Simulation summary

formula, system, theory, remark, result
the reaction IrCl(CO)3(g) + Zn(C2H5)2(g) → Ir(s) + Zn(C2H5)Cl(g) + 1/2 C2H4(g) + 1/2 C2H6(g) + 3 CO(g), -, r2SCAN+rVV10//rev-vdW-DF2, "this method missed its lab check, putting depositions too far uphill", "ΔEel for the reaction 1.05 eV; ΔG_rxn (200 °C, each gas at 1 bar) -1.07 eV; ΔG_rxn (300 °C, each gas at 1 bar) -1.47 eV; ΔG_rxn (400 °C, each gas at 1 bar) -1.87 eV"
H_i in a-In-W-O (In:W = 14:1), "charge -1, with H bonded to In at 1.76 Å, In at 1.99 Å, and 2.59 Å from the nearest O", DFT (r2SCAN), a learned potential made the glass; this method's wavenumbers just missed their lab check, highest-frequency H vibrational mode (harmonic) 1740 1/cm; Bader charge of the hydrogen atom -0.41 e